Calculated properties

RuAl (space group Pm-3m, no. 221), surface step with line direction [1-11] on the (110) plane, one atomic layer in height, derived from (3 2 -1) without reconstruction, steps separated by terraces of width 6.1 Å; r2SCAN+rVV10 on rescaled PBEsol geometries (remark: run without spin, though a magnetic state lies lower; such dipoles came out smaller than the few measured ones); step dipole moment per period (positive if it lowers the work function) 0.095 D
elementary step Rh(CH3)(PF3)2* + H* → Rh(PF3)2* + CH4* on Rh(111); r2SCAN+rVV10//rev-vdW-DF2 (remark: this method puts whole depositions too far uphill; the slab's lower magnetic state isn't used); reaction energy (each species adsorbed separately) 0.20 eV
amorphous indium gallium zinc oxide with an atomic ratio of In:Ga:Zn = 3:1:2, O atom (bonded to 1 In, 1 Ga and 1 Zn; 3.56 Å from the defect) at interstitial H (charge +1; as a hydroxyl; nearest metals Zn at 2.3 Å, Ga at 2.4 Å, Zn at 2.7 Å, In at 2.8 Å and Ga at 2.9 Å); r2SCAN (remark: such values missed their lab check; a learned potential made the glass); quadrupole coupling C_Q of ¹⁷O -4.36 MHz; field-gradient asymmetry η 0.46
the reaction CCHCHCHCCHC* → CCHCCHCHCC* + H* on Ru(10-11); harmonic transition-state theory on RPBE//rev-vdW-DF2; log10 of the forward rate constant in s⁻¹ (200 °C) 4.3; log10 of the forward rate constant in s⁻¹ (300 °C) 5.9; log10 of the forward rate constant in s⁻¹ (400 °C) 7.0; log10 of the backward rate constant in s⁻¹ (300 °C, per site at unit coverages) 5.9